We ran G₀W₀@r2SCAN on Sc₂Ti₂O₇ (space group #12) and found that its electrons' onset of fast impact ionisation by G0W0 is 8.84 eV, its computed band gap by G0W0, as the ionisation rates use it is 5.97 eV, its holes' onset of fast impact ionisation by G0W0 is 16.5 eV and its lifetime of electrons 15 eV above the conduction bottom by G0W0 is 0.71 fs.
We ran the Bethe-Salpeter equation for an X-ray absorption spectrum (on r2SCAN's bands) on phosphorus oxynitride (PON) (space group #24) and found that its cross-section at the first peak of the N K edge by the Bethe-Salpeter equation is 2.82 Mb.
When a (112̄0)-oriented surface of ScNbNi₂Pb₂ (space group #160) (treated as non-magnetic) is calculated with DFT-r2SCAN, the surface energy is 1.69 J/m2.
We ran DFT-HSE06 on HgIn₂Se₃ (space group #160) and found that its computed least direct gap is 0.07 eV.